{"formula": "MnAu₈Cu₂", "sg": "No. 12", "case": "ε_biax = +1.5% in the (100) plane", "xc": "PBEsol", "lattice parameter a [Å]": 13.96, "unit-cell parameter b [Å]": 4.097, "lattice parameter c [Å]": 6.479, "density [g/cc]": 16.70, "average nearest-neighbour interatomic distance [Å]": 2.698, "shortest Au–neighbor distance in the first coordination shell [Å]": 2.672}
{"formula": "Ta₅Al", "sg": "No. 65", "xc": "r²SCAN", "lattice parameter a [Å]": 4.523, "unit-cell parameter b [Å]": 13.63, "lattice parameter c [Å]": 3.443, "density [g/cc]": 14.58, "average nearest-neighbour interatomic distance [Å]": 2.817, "shortest Ta–neighbor distance in the first coordination shell [Å]": 2.791}
{"formula": "AgPbOBr", "sg": "No. 129", "case": "3 GPa", "xc": "r2SCAN+rVV10", "lattice parameter a [Å]": 3.880, "lattice parameter c [Å]": 12.38, "density [g/cc]": 7.322, "average nearest-neighbour interatomic distance [Å]": 2.516, "shortest O–neighbor distance in the first coordination shell [Å]": 2.289, "longest O–neighbour distance in the first coordination sphere [Å]": 2.289}
{"formula": "Ti₁₂HfIn₃", "sg": "No. 44", "case": "6 GPa", "xc": "r²SCAN", "lattice parameter a [Å]": 5.859, "unit-cell parameter b [Å]": 9.410, "lattice parameter c [Å]": 10.07, "density [g/cc]": 6.563, "average nearest-neighbour interatomic distance [Å]": 2.872, "shortest Hf–neighbor distance in the first coordination shell [Å]": 2.892}